Computed values

formula; theory; Mo-F bond length to the leaving ligand in the reactant [Å]; total Wiberg-Mayer bond order to the leaving ligand; relaxed force constant (1/compliance constant) of the scissile bond [N/m]; net charge on the dissociating ligand in the undissociated reactant from Bader analysis [e]; ΔE_elec for dissociation into unrelaxed fragments [kJ mol⁻¹]
gas-phase reaction MoO2F2 → MoO2F + F; PBE0-D3(BJ); 1.838; 0.71; 467; -0.62; 559
the gas-phase reaction MoF(OH)4 → Mo(OH)4 + F; PBE0-D3(BJ); 1.947; 0.54; 273; -0.73; 508
gas-phase reaction MoF4 → MoF3 + F; PBE0-D3(BJ); 1.848; 0.82; 440; -0.62; 484